orthorhombic ordered Ge0.5Si0.5O2 (Cmmm, orthorhombic) ((001) plane strained biaxially by +0.75%) was studied in mBJ, where its calculated min. direct gap equals 4.202 eV.

Within GGA-PBEsol, orthorhombic CaPbHf2O6 (Pmm2, orthorhombic) is found to have a calculated min. direct gap of 3.251 eV.

cubic Bi2O3 (Fd-3m, cubic) ((111) plane strained biaxially by -0.5%) was studied in rev-vdW-DF2, where its calculated energy gap equals 2.3 eV. As measured, unstrained Bi2O3 (α, monoclinic, P21/c) has a band gap of 2.85 eV.

rhombohedral ordered CoGe0.25Si0.75 (R3, rhombohedral) was studied in GGA-PBEsol (remark: without LO-TO splitting), where its highest optical phonon frequency at Γ equals 424 cm-1.

tetragonal LuTaO4 (P-4m2, tetragonal) was studied in r²SCAN, where its mh* (harmonic average over directions) equals 1.481 m_e.

GeSi4C5 (I-4m2) was studied in GFN1-xTB (tight binding), where its min. optical phonon freq. at Γ (imag. as negative) equals 162.3 cm-1.

Within SevenNet-0 (machine-learned potential), trigonal NiCoIn (P3m1, trigonal) is found to have a min. optical phonon freq. at Γ (imag. as negative) of 68.55 cm-1.

Within vdW-DF-cx, trigonal Lu2Ge2O5 (P-3m1, trigonal) is found to have a calculated energy gap of 0.7 eV.

Ruddlesden-Popper Sr2SnO4 (I4/mmm, tetragonal) was studied in GGA-PBEsol (remark: without LO-TO splitting), where its highest optical phonon frequency at Γ equals 698 cm-1.

LiHgB2Si2 (P-3m1) (at 3 GPa) was studied in vdW-DF-C09, where its electronic density of states near the Fermi level (within about 0.2 eV) equals 0.234 states/eV per atom.

Within HSE06@PBE, CsAlHf2S5O (Amm2) is found to have a calculated energy gap of 2.0 eV.

tetragonal RuNiAl2 (P4/mmm, tetragonal) was studied in PET-OMat-S (machine-learned potential), where its formation enthalpy equals -0.7 eV per atom.

Within HSE06@PBE, Ga2S2Te (I41md) (+3.6% biaxial strain in the (001) plane, other dimensions held) is found to have a calculated min. direct gap of 2.967 eV.

Within GGA-PBE, hexagonal Zr2Fe3Ge (P6_3/mmc, hexagonal) is found to have a unit-cell parameter a of 5.013 Å, a cell length c of 8.192 Å, a theoretical density of 7.871 g/cm3, a mean nearest-neighbor separation of 2.606 Å, a shortest Fe–neighbor distance in the first coordination shell of 2.415 Å and a maximum distance from Fe to its first-shell neighbors of 2.938 Å. In experiments on Zr2Fe3Ge (P63/mmc), a = 5.02, c = 8.169 Å (MgZn2 type).

monoclinic CoNi3Si8 (C2/m, monoclinic) was studied in GGA-PBEsol, where its calculated energy gap equals 0.0 eV.

tetragonal Ni8CO (P4/mmm, tetragonal) (under uniaxial strain of +1% in the [001] direction) was studied in GGA-PBEsol, where its mean ε_trans equals -0.251 %.